Simulation summary

Within revTPSS, WPd3 (space group I4/mmm) is found to have a mean density of states in a window of roughly ±0.4 eV centred on E_F of 0.642 states/eV per atom.

Within HSEsol, NaAgV2O4F4 (space group P2/c) is found to have a calculated maximum bandgap in the neighbourhood of the Fermi energy of 3.375 eV and a calculated HOMO-LUMO energy gap ΔE_HL of 3.375 eV.

A slab model of the (010) surface of Nb5Ni (film thickness ~13 Å, {110}-oriented with respect to the parent cubic axes, Ta in place of the outermost Nb) was studied in HSE, where its calculated energy gap equals 0.0 eV.

Within GGA-PBEsol, Ba3In2P4 (space group C2/m) is found to have a formation energy of -0.8 eV atom⁻¹.

Within optB88-vdW, the (101) surface of NbMoN (space group P4/nmm) (11.4 Å film) is found to have an electron work function of 4.7 eV.

Within GGA-PBEsol, GaAlPAs(11-20) surface (space group P3m1) (d_slab = 7.8 Å) is found to have a surface energy σ of 0.7 J/m².

Within HSE, Li2CdSiTe3Se (space group Cm) is found to have a mean nearest-neighbour (NN) distance of selenium for a coordination number of 4 of 2.519 angstrom and a mean nearest-neighbour (NN) distance of tellurium for a coordination number of 4 of 2.710 angstrom.

Within r2SCAN+rVV10, Zr substituting for Au in B11 TiAu (space group P4/nmm) (25% Zr) is found to have a mean density of states in a window of roughly ±0.4 eV centred on E_F of 1.050 states/eV per atom.

Ba6Ni5O15 (space group R32) was studied in HSE, where its calculated maximum bandgap in the neighbourhood of the Fermi energy equals 2.422 eV, its calculated HOMO-LUMO energy gap ΔE_HL equals 2.422 eV and its highest spin moment of any atom equals 1.700 μB.

BaPdSbO6 (space group P312) was studied in mBEEF, where its mean density of states in a window of roughly ±0.2 eV centred on E_F equals 0.821 states/eV per atom.

Within mTASK, a neutral F interstitial defect in Mg3CdZn2O6 (space group C222) (24-site supercell) is found to have a total magnetization of the cell of 1 μB and a highest spin moment of any atom of 0.245 μB.

Ba3SiS3O2 (space group Cmm2) was studied in DD-r2SCANH, where its calculated energy gap equals 4.8 eV.